{"compound": "orthorhombic ZnIr2Si", "space_group": "Cmcm", "method": "r²SCAN", "bare conduction-electron plasma energy E_p [eV]": 5.47, "minimum Drude plasma frequency over polarization directions [eV]": 2.92, "ħω of the lowest plasmon [eV]": 22.71, "fraction of incident sunlight absorbed by an opaque specimen [%]": 43, "daylight transmittance of a 10 nm film [%]": 29, "hyperbolic window width [eV]": 0.00}
{"compound": "hexagonal InZnCu6", "space_group": "P-6m2", "method": "r²SCAN", "bare conduction-electron plasma energy E_p [eV]": 7.96, "minimum Drude plasma frequency over polarization directions [eV]": 7.41, "ħω of the lowest plasmon [eV]": 12.14, "localised surface plasmon Q factor (−ε_1/ε_2) for 633 nm light": 3.2, "fraction of incident sunlight absorbed by an opaque specimen [%]": 20, "daylight transmittance of a 10 nm film [%]": 46}
{"compound": "tetragonal Pd12TiMg3", "space_group": "P4/mmm", "method": "r²SCAN", "bare conduction-electron plasma energy E_p [eV]": 4.15, "minimum Drude plasma frequency over polarization directions [eV]": 3.39, "localised surface plasmon Q factor (−ε_1/ε_2) for 633 nm light": 0.31, "fraction of incident sunlight absorbed by an opaque specimen [%]": 35, "daylight transmittance of a 10 nm film [%]": 21, "hyperbolic window width [eV]": 0.00}
{"compound": "orthorhombic ZnIrNi2", "space_group": "Pmm2", "method": "r²SCAN", "bare conduction-electron plasma energy E_p [eV]": 4.60, "minimum Drude plasma frequency over polarization directions [eV]": 3.93, "ħω of the lowest plasmon [eV]": 14.45, "localised surface plasmon Q factor (−ε_1/ε_2) for 633 nm light": 0.43, "fraction of incident sunlight absorbed by an opaque specimen [%]": 32, "daylight transmittance of a 10 nm film [%]": 19}
{"compound": "BaPd2Sb", "space_group": "Pmmn", "method": "r2SCAN+rVV10", "bare conduction-electron plasma energy E_p [eV]": 3.82, "minimum Drude plasma frequency over polarization directions [eV]": 1.45, "ħω of the lowest plasmon [eV]": 10.71, "fraction of incident sunlight absorbed by an opaque specimen [%]": 53, "daylight transmittance of a 10 nm film [%]": 35, "hyperbolic window width [eV]": 0.45}
{"compound": "trigonal Ga2Zn2MgCa", "space_group": "P-3m1", "method": "r²SCAN", "bare conduction-electron plasma energy E_p [eV]": 5.25, "ħω of the lowest plasmon [eV]": 13.02, "fraction of incident sunlight absorbed by an opaque specimen [%]": 37, "daylight transmittance of a 10 nm film [%]": 15, "hyperbolic window width [eV]": 0.00, "mean imaginary part of the interband dielectric function from 800 to 2500 nm": 28}
{"compound": "YSc4Ag5", "space_group": "P4/mmm", "method": "r²SCAN", "bare conduction-electron plasma energy E_p [eV]": 4.66, "minimum Drude plasma frequency over polarization directions [eV]": 3.67, "ħω of the lowest plasmon [eV]": 11.11, "localised surface plasmon Q factor (−ε_1/ε_2) for 633 nm light": 0.35, "fraction of incident sunlight absorbed by an opaque specimen [%]": 41, "daylight transmittance of a 10 nm film [%]": 51}
{"compound": "rhombohedral Al2Zn2Cu3", "space_group": "R-3m", "method": "r²SCAN", "bare conduction-electron plasma energy E_p [eV]": 8.25, "minimum Drude plasma frequency over polarization directions [eV]": 7.96, "ħω of the lowest plasmon [eV]": 14.26, "localised surface plasmon Q factor (−ε_1/ε_2) for 633 nm light": 0.42, "fraction of incident sunlight absorbed by an opaque specimen [%]": 26, "daylight transmittance of a 10 nm film [%]": 30}
{"compound": "tetragonal SnNi2Dy2", "space_group": "P4/mbm", "method": "r²SCAN", "bare conduction-electron plasma energy E_p [eV]": 4.07, "minimum Drude plasma frequency over polarization directions [eV]": 3.33, "ħω of the lowest plasmon [eV]": 14.97, "localised surface plasmon Q factor (−ε_1/ε_2) for 633 nm light": 0.14, "fraction of incident sunlight absorbed by an opaque specimen [%]": 41, "daylight transmittance of a 10 nm film [%]": 25}
{"compound": "rhombohedral PtRh2Sc4", "space_group": "R-3m", "method": "r²SCAN", "bare conduction-electron plasma energy E_p [eV]": 4.06, "ħω of the lowest plasmon [eV]": 11.09, "localised surface plasmon Q factor (−ε_1/ε_2) for 633 nm light": 0.12, "fraction of incident sunlight absorbed by an opaque specimen [%]": 45, "daylight transmittance of a 10 nm film [%]": 28, "hyperbolic window width [eV]": 0.00}
{"compound": "hexagonal Ru6ZrP4", "space_group": "P-6m2", "method": "r²SCAN", "bare conduction-electron plasma energy E_p [eV]": 2.84, "minimum Drude plasma frequency over polarization directions [eV]": 2.12, "ħω of the lowest plasmon [eV]": 23.37, "fraction of incident sunlight absorbed by an opaque specimen [%]": 45, "daylight transmittance of a 10 nm film [%]": 17, "hyperbolic window width [eV]": 0.00}
{"compound": "SrNi2Zn", "space_group": "R3m", "method": "r²SCAN", "bare conduction-electron plasma energy E_p [eV]": 4.23, "minimum Drude plasma frequency over polarization directions [eV]": 2.44, "ħω of the lowest plasmon [eV]": 6.07, "localised surface plasmon Q factor (−ε_1/ε_2) for 633 nm light": 0.01, "fraction of incident sunlight absorbed by an opaque specimen [%]": 44, "daylight transmittance of a 10 nm film [%]": 29}
{"compound": "orthorhombic chromium tetraboride", "space_group": "Immm", "method": "r²SCAN", "bare conduction-electron plasma energy E_p [eV]": 2.53, "minimum Drude plasma frequency over polarization directions [eV]": 1.43, "fraction of incident sunlight absorbed by an opaque specimen [%]": 53, "daylight transmittance of a 10 nm film [%]": 24, "hyperbolic window width [eV]": 0.00, "mean imaginary part of the interband dielectric function from 800 to 2500 nm": 17}
{"compound": "hexagonal Hf3N", "space_group": "P6322", "method": "r²SCAN", "bare conduction-electron plasma energy E_p [eV]": 2.08, "minimum Drude plasma frequency over polarization directions [eV]": 1.44, "ħω of the lowest plasmon [eV]": 16.69, "fraction of incident sunlight absorbed by an opaque specimen [%]": 47, "daylight transmittance of a 10 nm film [%]": 29, "hyperbolic window width [eV]": 0.00}
{"compound": "tetragonal Ir2Ti2La", "space_group": "I4/mmm", "method": "r²SCAN", "bare conduction-electron plasma energy E_p [eV]": 3.43, "minimum Drude plasma frequency over polarization directions [eV]": 2.87, "ħω of the lowest plasmon [eV]": 12.39, "fraction of incident sunlight absorbed by an opaque specimen [%]": 46, "daylight transmittance of a 10 nm film [%]": 28, "hyperbolic window width [eV]": 0.00}
{"compound": "tetragonal NiMoSrP2", "space_group": "I-4m2", "method": "r²SCAN", "bare conduction-electron plasma energy E_p [eV]": 2.79, "minimum Drude plasma frequency over polarization directions [eV]": 2.45, "ħω of the lowest plasmon [eV]": 17.07, "fraction of incident sunlight absorbed by an opaque specimen [%]": 55, "daylight transmittance of a 10 nm film [%]": 31, "hyperbolic window width [eV]": 0.00}
{"compound": "monoclinic Ga8Zn2Cu3", "space_group": "P2/m", "method": "r²SCAN", "bare conduction-electron plasma energy E_p [eV]": 6.82, "minimum Drude plasma frequency over polarization directions [eV]": 6.25, "ħω of the lowest plasmon [eV]": 14.15, "localised surface plasmon Q factor (−ε_1/ε_2) for 633 nm light": 0.85, "fraction of incident sunlight absorbed by an opaque specimen [%]": 20, "daylight transmittance of a 10 nm film [%]": 12}
{"compound": "orthorhombic Pt5RhTi2", "space_group": "Pbam", "method": "r²SCAN", "bare conduction-electron plasma energy E_p [eV]": 3.35, "minimum Drude plasma frequency over polarization directions [eV]": 3.26, "fraction of incident sunlight absorbed by an opaque specimen [%]": 38, "daylight transmittance of a 10 nm film [%]": 8, "hyperbolic window width [eV]": 0.00, "mean imaginary part of the interband dielectric function from 800 to 2500 nm": 35}
{"compound": "rhombohedral Zn3RuMg2", "space_group": "R-3m", "method": "r²SCAN", "bare conduction-electron plasma energy E_p [eV]": 3.58, "minimum Drude plasma frequency over polarization directions [eV]": 3.45, "ħω of the lowest plasmon [eV]": 14.70, "fraction of incident sunlight absorbed by an opaque specimen [%]": 46, "daylight transmittance of a 10 nm film [%]": 24, "hyperbolic window width [eV]": 0.00}
{"compound": "tetragonal PdIr2Rh9", "space_group": "P4/mmm", "method": "r²SCAN", "bare conduction-electron plasma energy E_p [eV]": 7.16, "minimum Drude plasma frequency over polarization directions [eV]": 6.00, "ħω of the lowest plasmon [eV]": 9.00, "localised surface plasmon Q factor (−ε_1/ε_2) for 633 nm light": 1.1, "fraction of incident sunlight absorbed by an opaque specimen [%]": 17, "daylight transmittance of a 10 nm film [%]": 10}
{"compound": "orthorhombic RhYbGe", "space_group": "Pnma", "method": "r²SCAN", "bare conduction-electron plasma energy E_p [eV]": 2.54, "minimum Drude plasma frequency over polarization directions [eV]": 1.89, "ħω of the lowest plasmon [eV]": 15.47, "localised surface plasmon Q factor (−ε_1/ε_2) for 633 nm light": 0.12, "fraction of incident sunlight absorbed by an opaque specimen [%]": 45, "daylight transmittance of a 10 nm film [%]": 35}
{"compound": "Ni2Pd", "space_group": "I4/mmm", "method": "r²SCAN", "bare conduction-electron plasma energy E_p [eV]": 6.68, "minimum Drude plasma frequency over polarization directions [eV]": 6.18, "localised surface plasmon Q factor (−ε_1/ε_2) for 633 nm light": 1.1, "fraction of incident sunlight absorbed by an opaque specimen [%]": 26, "daylight transmittance of a 10 nm film [%]": 26, "hyperbolic window width [eV]": 0.00}
{"compound": "Ca2Pd3Si2", "space_group": "C2/m", "method": "r²SCAN", "bare conduction-electron plasma energy E_p [eV]": 3.59, "minimum Drude plasma frequency over polarization directions [eV]": 1.15, "ħω of the lowest plasmon [eV]": 14.49, "localised surface plasmon Q factor (−ε_1/ε_2) for 633 nm light": 0.39, "fraction of incident sunlight absorbed by an opaque specimen [%]": 43, "daylight transmittance of a 10 nm film [%]": 42}
{"compound": "orthorhombic Zn5PdCa2", "space_group": "Cmcm", "method": "r²SCAN", "bare conduction-electron plasma energy E_p [eV]": 4.32, "minimum Drude plasma frequency over polarization directions [eV]": 3.92, "ħω of the lowest plasmon [eV]": 10.60, "localised surface plasmon Q factor (−ε_1/ε_2) for 633 nm light": 1.0, "fraction of incident sunlight absorbed by an opaque specimen [%]": 26, "daylight transmittance of a 10 nm film [%]": 27}